C₈HfTi₅W₂ (C2/m), neutral Ti vacancy defect (VTi) (site 1 of 3), 32-atom simulation cell, with respect to the elemental phases by PBE -> defect formation energy 6.77 eV
CdMgO₆Sn₂ (Cm), neutral O vacancy defect (VO) (site 2 of 6), 30-atom simulation cell, with respect to the elemental phases by PBE -> defect formation energy 3.17 eV
HfGeO₄ (hafnium germanate) (Cmmm), neutral O self-interstitial (Oᵢ), 24-atom simulation cell, with respect to the elemental phases by PBE -> defect formation energy 1.45 eV
Ge₃N₈Si₃ (R3), neutral antisite Ge on the Si sublattice (GeSi), 28-atom simulation cell, with respect to the elemental phases by PW91 (remark: doubtful: it includes the strain energy of another functional's geometry) -> defect formation energy 2.64 eV
Al₂As₃In₃P₂ (Cm), neutral antisite Al on the P sublattice (AlP) (site 2 of 2), 30-atom simulation cell, with respect to the elemental phases by LDA (remark: doubtful: it includes the strain energy of another functional's geometry) -> defect formation energy 2.76 eV
ZrTiH2 (Pmmm), neutral Ti vacancy, 32-atom cell, from the pure elements by rev-vdW-DF2 (remark: doubtful: it includes the strain energy of another functional's geometry) -> defect formation energy 2.50 eV
AsClInLu, neutral antisite In on the Lu sublattice (InLu) in a sheet, 36-atom simulation cell, with respect to the elemental phases by PBEsol -> defect formation energy 3.10 eV
InGa5N6 (P3m1), neutral Ga vacancy (site 2 of 5), 36-atom cell, from the pure elements by PBE -> defect formation energy 6.99 eV
AlO₃Ti (R3c), neutral Ti vacancy defect (VTi), 40-atom simulation cell, with respect to the elemental phases by r2SCAN (remark: doubtful: it includes the strain energy of another functional's geometry) -> defect formation energy 0.71 eV
wurtzite MgO (P63mc), neutral O interstitial, 36-atom cell, O-rich by MACE-MPA-0 (machine-learned potential) -> defect formation energy 1.11 eV
Li4Nb3Mn3Te2O16 (Cm), neutral O vacancy (site 2 of 12), 28-atom cell, from the pure elements by PBEsol (remark: not the ground state; doubtful: it includes the strain energy of another functional's geometry) -> defect formation energy 3.58 eV
δ-niobium dihydride, neutral Nb vacancy defect (VNb), 48-atom supercell, Nb-rich conditions by PBEsol (remark: doubtful: it includes the strain energy of another functional's geometry) -> defect formation energy 1.98 eV
L12 NbZn₃, neutral Nb vacancy defect (VNb), 32-atom supercell, Zn-rich conditions by SCAN (remark: doubtful: it includes the strain energy of another functional's geometry) -> defect formation energy 1.56 eV
CrTaSe4 (P-6m2), neutral F interstitial, 24-atom cell, from the pure elements by rev-vdW-DF2 (remark: doubtful) -> defect formation energy -1.33 eV
Ge₃N₄ (germanium nitride) (P31c), neutral N vacancy defect (VN) (site 2 of 4), 28-atom supercell, N-rich conditions by PET-OMat-S (machine-learned potential) -> defect formation energy 2.38 eV
CaH₄Mg (P2₁/m), neutral Ca vacancy defect (VCa), 24-atom simulation cell, with respect to the elemental phases by WC (remark: doubtful: it includes the strain energy of another functional's geometry) -> defect formation energy 3.64 eV
zinc-blende InAs (F-43m), neutral In interstitial, 32-atom cell, As-rich by SevenNet-l3i5 (machine-learned potential) -> defect formation energy 2.48 eV
HgZnS2 (P63mc), neutral Cu interstitial, 32-atom cell, from the pure elements by RPBE (remark: doubtful: it includes the strain energy of another functional's geometry) -> defect formation energy 2.36 eV
LiLa4AuO8 (Cmmm), neutral H interstitial, 28-atom cell, from the pure elements by PBE+D3 (remark: doubtful: it includes the strain energy of another functional's geometry) -> defect formation energy 0.30 eV
AuSn (Cmcm), neutral Au vacancy defect (VAu), Sn-rich chemical potentials, 32 atoms per supercell, biaxial ε∥ = -1.5% in (112̄0) by WC (remark: doubtful: it includes the strain energy of another functional's geometry) -> defect formation energy 0.05 eV
Al₅Ni₃ (C2/m), neutral Ni vacancy defect (VNi) (site 1 of 2), 32-atom supercell, Al-rich conditions by LDA (remark: doubtful: it includes the strain energy of another functional's geometry) -> defect formation energy 1.09 eV
AlGaNP (R3m), neutral P vacancy defect (VP), 28-atom simulation cell, with respect to the elemental phases by MACE-MPA-0 (machine-learned potential) -> defect formation energy 1.89 eV
6H-silicon carbide (P6₃mc), neutral antisite C on the Si sublattice (CSi) (site 1 of 3), 48-atom supercell, C-rich conditions by PBEsol -> defect formation energy 3.24 eV
NaCl-type strontium oxide, neutral Sr vacancy defect (VSr), 32-atom supercell, Sr-rich conditions by PET-OMat-S (machine-learned potential) -> defect formation energy 7.31 eV
GeHf₂ (I4/mcm), neutral Ge self-interstitial (Geᵢ), 24-atom supercell, Hf-rich conditions by PBEsol -> defect formation energy 6.05 eV
Ba2ZrTiO6 (Fm-3m), neutral O interstitial, 30-atom cell, from the pure elements by SevenNet-l3i5 (machine-learned potential) -> defect formation energy 1.57 eV
SnCSi14 (P-42m), neutral Si vacancy (site 5 of 5), 32-atom cell, from the pure elements by LDA (remark: doubtful: it includes the strain energy of another functional's geometry) -> defect formation energy 2.17 eV
AlGaIn₂O₆ (R3), neutral antisite Ga on the Al sublattice (GaAl), 40-atom simulation cell, with respect to the elemental phases by PBE -> defect formation energy 2.86 eV
HfPtSe₂Te₂, neutral Te vacancy defect (VTe) (next to 1 Hf and 2 Pt) in a sheet, 36-atom simulation cell, with respect to the elemental phases by PBEsol -> defect formation energy 1.33 eV
Mg₃O₅Zn₂ (I4/mmm), neutral antisite Zn on the Mg sublattice (ZnMg) (site 2 of 2), 50-atom simulation cell, with respect to the elemental phases by rVV10 (remark: doubtful: it includes the strain energy of another functional's geometry) -> defect formation energy 3.04 eV
Mo₄S₃Se₃Te₂ (Pm), neutral Te vacancy defect (VTe) (site 2 of 2), 24-atom simulation cell, with respect to the elemental phases by LDA (remark: doubtful: it includes the strain energy of another functional's geometry) -> defect formation energy 1.77 eV
CdZn3Te4 (P3m1), neutral Cd interstitial, 32-atom cell, from the pure elements by PET-OMat-S (machine-learned potential) -> defect formation energy 1.63 eV